Simulation summary

According to r2SCAN+rVV10, TbHoCl3 (C2/m) has a distance to the next valence band of 0.20 eV.
According to r2SCAN+rVV10, LiPaSb2S6 (R3) has a distance to the next valence band of 0.06 eV.
According to r2SCAN, Ca4 F10 Mg1 (I4/m, tetragonal) has a distance to the next valence band of 0.01 eV.
According to r2SCAN, Bi1 In1 Pd2 Ti2 (I-42d, tetragonal) has a distance to the next valence band of 0.00 eV.
According to r2SCAN, H7 Rh1 Sr2 (C2/c, monoclinic) has a distance to the next valence band of 0.18 eV.
At the r2SCAN+rVV10 level, Li2BaSnTe4 (I-42m) shows a distance to the next valence band of 0.49 eV.
According to r2SCAN+rVV10, Br4 Cs1 (P21/c, monoclinic) has a distance to the next valence band of 0.00 eV.
At the r2SCAN level, Bi1 Na1 O12 P4 (P21/c, monoclinic) shows a distance to the next valence band of 0.00 eV.
According to r2SCAN+rVV10, C22H20N2O8 (P-1, triclinic) has a distance to the next valence band of 0.21 eV.
According to r2SCAN+rVV10, Ag2 Ba1 Se4 Sn1 (Ama2, orthorhombic) has a distance to the next valence band of 0.38 eV.
At the r2SCAN level, At1 K3 O6 Rb2 (C2/m, monoclinic) shows a distance to the next valence band of 0.00 eV.
At the r2SCAN level, Ca1 Cu1 Se3 Tb1 (Cmcm, orthorhombic) shows a distance to the next valence band of 0.00 eV.